Q: What does DFT-r2SCAN give for carbon interstitial at the 30° Shockley partial in silicon (Si) (space group Fd-3m, cubic) (Burgers vector 1/6⟨112⟩, line along ⟨110⟩, glide plane (111), core structure: glide set, with its core atoms paired along the line, one defect per 15.4 Å of line) (remark: this method missed its lab check)?
A: The segregation energy to the dislocation for charge state 0, sign chosen so that positive means attraction is 1.55 eV.

Task: estimate the RPBE on PBEsol geometries result for Sn_Al at the 1/2⟨110⟩ edge dislocation in aluminum (Al) (space group Fm-3m, cubic) (slip vector 1/2⟨110⟩ on (111), line sense along ⟨112⟩, one defect per 9.8 Å of dislocation length) (remark: the same calculation in r2SCAN missed its lab check).
Answer: binding energy to the dislocation (positive = attractive) 0.48 eV

Q: What does DFT-r2SCAN give for As on N's site at the threading mixed (a+c) dislocation in GaN (space group P63mc) (Burgers vector 1/3⟨11-23⟩, line along [0001], glide plane (1-100), lowest core structure found, one defect per 10.4 Å of line) (remark: this method missed its lab check in Si; the core shifts or is rebuilt, so it depends on the defects' spacing; may not be converged with the cell's size; the clean core glided as it trapped holes)?
A: The dislocation binding energy for a Fermi level 0.5 eV above the valence band maximum, positive if attractive is 4.50 eV and the dislocation binding energy for a Fermi level 1.99 eV above the valence band maximum, positive if attractive is 3.90 eV.

Q: What does r2SCAN on PBEsol geometries give for Ir_Rh at the 1/2⟨110⟩ edge dislocation in rhodium (Rh) (space group Fm-3m, cubic) (slip vector 1/2⟨110⟩ on (111), line sense along ⟨112⟩, one defect per 9.3 Å of dislocation length) (remark: this method missed its lab check in other metals; only the best place tried, as it's hardly bound or is repelled)?
A: The binding energy to the dislocation (positive = attractive) is 0.01 eV.

Q: What does RPBE on PBEsol geometries give for Si on Cu's site at the 1/2⟨110⟩ edge dislocation in Cu (space group Fm-3m) (Burgers vector 1/2⟨110⟩, line along ⟨112⟩, glide plane (111), one defect per 8.7 Å of line) (remark: the same calculation in r2SCAN missed its lab check)?
A: The binding energy to the dislocation (positive = attractive) is 0.13 eV.

Task: estimate the DFT-PBEsol result for an interstitial oxygen atom at a ⟨100⟩-type edge dislocation in molybdenum (Mo) (space group Im-3m, cubic) (Burgers vector b = ⟨100⟩, ξ = ⟨011⟩, glide on (011), linear defect density of 1 per 8.9 Å) (remark: the same calculation in r2SCAN missed its lab check in other metals).
Answer: binding energy to the dislocation (positive = attractive) 3.30 eV

Q: What does DFT-PBEsol give for S_W at the 1/2⟨111⟩ screw dislocation in tungsten (W) (space group Im-3m, cubic) (b = 1/2⟨111⟩, ξ ∥ ⟨111⟩, defect repeated periodically every 8.2 Å along the line) (remark: the same calculation in r2SCAN missed its lab check)?
A: The binding energy to the dislocation (positive = attractive) is 1.15 eV.

Q: What does dielectric-dependent r2SCAN hybrid on r2SCAN geometries give for interstitial Cu at the Ga core of the 90° Shockley partial in GaAs (space group F-43m) (Burgers vector 1/6⟨112⟩, line along ⟨110⟩, glide plane (111), core structure: glide set, with the double-period reconstruction, one defect per 16.0 Å of line) (remark: the same calculation in r2SCAN missed its lab check in Si; includes the potential of a charged line, which depends on the cell)?
A: The segregation energy to the dislocation for charge state +1, sign chosen so that positive means attraction is 0.97 eV.

Q: What does HSE06 on r2SCAN geometries give for Ga on Si's site at the Si core of the basal 90° Shockley partial in SiC (space group P63mc) (4H polytype, Burgers vector 1/3⟨1-100⟩, line along ⟨11-20⟩, glide plane (0001), core structure: glide set, with the double-period reconstruction, one defect per 12.3 Å of line) (remark: the same calculation in r2SCAN missed its lab check in Si)?
A: The segregation energy to the dislocation for charge state -1, sign chosen so that positive means attraction is 0.57 eV.

Task: estimate the r2SCAN on PBEsol geometries result for Mg_Ta at the 1/2⟨111⟩ edge dislocation in tantalum (Ta) (space group Im-3m, cubic) (slip vector 1/2⟨111⟩ on (110), line sense along ⟨112⟩, one defect per 8.0 Å of dislocation length) (remark: this method missed its lab check).
Answer: binding energy to the dislocation (positive = attractive) 0.33 eV

Task: estimate the HSE06 on r2SCAN geometries result for Sn_Ga substitutional defect in the Ga core of a pure-edge Lomer dislocation in gallium phosphide (GaP) (space group F-43m, cubic) (Burgers vector 1/2⟨110⟩, line along ⟨110⟩, glide plane (001), core structure: 5/7 ring, one defect per 15.4 Å of line) (remark: the same calculation in r2SCAN missed its lab check in Si; includes the potential of a charged line, which depends on the cell; the crystal between the cell's cores is strongly sheared).
Answer: dislocation binding energy for a Fermi level 0.5 eV above the valence band maximum, positive if attractive 0.96 eV and dislocation binding energy for a Fermi level 1.59 eV above the valence band maximum, positive if attractive 0.96 eV

Task: estimate the dielectric-dependent r2SCAN hybrid on r2SCAN geometries result for copper interstitial at the 30° Shockley partial in germanium (Ge) (space group Fd-3m, cubic) (Burgers vector 1/6⟨112⟩, line along ⟨110⟩, glide plane (111), core structure: glide set, with its core atoms paired along the line, one defect per 16.1 Å of line) (remark: the same calculation in r2SCAN missed its lab check in Si; an electronic state is unsure).
Answer: segregation energy from the bulk (charge state +1) to the dislocation core (charge state -1), Fermi level at mid-gap, sign chosen so that positive means attraction 0.55 eV

Q: What does RPBE on PBEsol geometries give for substitutional In on the Ru site at a prismatic ⟨a⟩ edge dislocation in ruthenium (Ru) (space group P63/mmc, hexagonal) (b = 1/3⟨11-20⟩, ξ ∥ [0001], gliding on (1-100), periodic images of the defect 8.5 Å apart along the line) (remark: the same calculation in r2SCAN missed its lab check in other metals)?
A: The binding energy to the dislocation (positive = attractive) is 2.00 eV.

Q: What does DFT-r2SCAN give for O on N's site at the threading mixed (a+c) dislocation in AlN (space group P63mc) (Burgers vector 1/3⟨11-23⟩, line along [0001], glide plane (1-100), lowest core structure found, one defect per 10.0 Å of line) (remark: this method missed its lab check in Si; may not be converged with the cell's size)?
A: The dislocation binding energy for a Fermi level 0.9 eV above the valence band maximum, positive if attractive is 1.67 eV and the dislocation binding energy for a Fermi level 3.58 eV above the valence band maximum, positive if attractive is 2.62 eV.

Task: estimate the r2SCAN on PBEsol geometries result for Ag on Ir's site at the 1/2⟨110⟩ 60° dislocation in Ir (space group Fm-3m) (Burgers vector 1/2⟨110⟩, line along ⟨110⟩, glide plane (111), one defect per 8.1 Å of line) (remark: this method missed its lab check in other metals).
Answer: binding energy to the dislocation (positive = attractive) 0.87 eV

Task: estimate the dielectric-dependent r2SCAN hybrid on r2SCAN geometries result for the In vacancy at the undissociated screw dislocation in indium phosphide (InP) (space group F-43m, cubic) (Burgers vector 1/2⟨110⟩, line along ⟨110⟩, core structure: glide set, reconstructed with a double period, one defect per 16.7 Å of line) (remark: the same calculation in r2SCAN missed its lab check in Si; a neighbour fills the vacancy at the core or in the bulk).
Answer: segregation energy to the dislocation for charge state +1, sign chosen so that positive means attraction 1.65 eV

Q: What does r2SCAN on RPBE geometries give for Hf_Co at a basal <a>-type edge dislocation in cobalt (Co) (space group P63/mmc, hexagonal) (1/3⟨11-20⟩(0001) slip system, line direction ξ = ⟨1-100⟩, 1 defect per 8.7 Å of line length) (remark: this method missed its lab check in other metals; this method wrongly puts fcc cobalt below hcp)?
A: The binding energy to the dislocation (positive = attractive) is 0.64 eV.